Compound  Symmetry  Case  Theory  Remark  Result
Rh₃Ir  P6₃/mmc  (0001) facet  DFT (r2SCAN)  -  surface energy σ 2.2 J m-2
LiAg₃Ta₄O₁₂  R3c  -  TASK  -  computed bandgap energy 3.1 eV
Y₅Rh₂Bi  I4/mcm  -  DFT (r2SCAN)  -  average vacancy-set energy 1.00 eV
ordered Mg₀.₂₅Cd₀.₂₅Zn₀.₅S  Pmm2  -  hybrid DFT (HSE06)  -  computed minimum direct band gap 3.07 eV
Cu₂Ti₅O₁₂  P2/c  -  r²SCAN+U+rVV10  -  cell volume per atom 11 Å3/atom
ordered Ga₀.₈₇₅Al₀.₁₂₅Sb  F-43m  interstitial hydrogen atom  r²SCAN+rVV10, against HSE06's band edges  -  deepest defect energy level (above the VBM or below the CBM, whichever is closer) 0.32 eV; depth of the donor charge transition level from the CBM 0.61 eV; acceptor CTL w.r.t. VBM 0.32 eV; ΔE_form(H_i, q = +1) at the VBM 1.70 eV
BaCdH₄  Pnma  -  DFT (r2SCAN)  -  magnetic moment per atom 0.0 Bohr magnetons per atom
LaNiPb₃  Cmmm  (131) facet, no spin  DFT (r2SCAN)  -  surface energy σ 0.6 J m-2
HfGeSi  Cmcm  -  DFT-PBEsol  -  formation enthalpy -0.6 eV per atom
Y2Zn4HfO4S5  P-4m2  (101) surface  DFT (r2SCAN)  -  surface energy σ 1.0 J m-2
OsTeS  P2₁3  -  r²SCAN+rVV10  -  calculated density 10.54 g/cm^3; energy relative to competing phases 84 meV per atom; cohesive energy E_c 4.93 eV per atom
Cs2Na10Pt13Cu10  C2/m  -  DFT-PBEsol  -  magnetic moment per atom 0.0 Bohr magnetons per atom
TaWCN  Pmm2  -  DFT-PBEsol  -  calculated density 15.49 g/cm^3; energy relative to competing phases 42 meV per atom; electronic DOS g(E_F) 0.09 per eV per atom
CsBaBi₂Ta₃O₁₂  R-3m  -  DFT (r2SCAN)  -  cell volume per atom 18 Å3/atom
Y₁₁AgGa₂₀O₄₈  C2  -  r²SCANh  -  magnetic moment per atom 0.0 Bohr magnetons per atom
NaLi3S2  P21/m  -  DFT (r2SCAN)  -  cell volume per atom 16 Å3/atom
Ru₃O₃F₈  P4/mcc  -  DFT (r2SCAN)  with most of the surface rearranged  area-weighted mean surface energy from the Wulff construction 0.45 J m-2; degree of flatness of the equilibrium particle shape 1; sphericity of the equilibrium crystal shape 0.88; formation energy at a particle size of 5 nm -1.563 eV per atom
RbSbO2  C2/c  -  r²SCAN+rVV10  -  formation enthalpy -1.7 eV per atom
Pt₃SbP₅  P3  (0001) facet  DFT (r2SCAN)  -  surface energy σ 1.3 J m-2
Rb₄InHf₃SbO₁₂  P3m1  -  DFT (r2SCAN)  -  hydrogenic donor binding energy 61.8 meV; effective donor Bohr radius a_D 8.4 Å; static permittivity ε_s in the screened Coulomb potential of a point charge 13.5
Sr5Bi2SnO12  P21/c  -  DFT (r2SCAN)  -  calculated density 6.52 g/cm^3; energy relative to competing phases 21 meV per atom; cohesive energy E_c 4.80 eV per atom
Mg₂Zn  Ibam  (310) facet  DFT (r2SCAN)  -  vacuum work function 3.8 eV
CuAl₂PN₄  Pmn2₁  -  DFT (r2SCAN)  -  magnetic moment per atom 0.0 Bohr magnetons per atom
KZr₂N₂Se₂  R-3m  (01-15) facet  DFT (r2SCAN)  -  vacuum work function 4.9 eV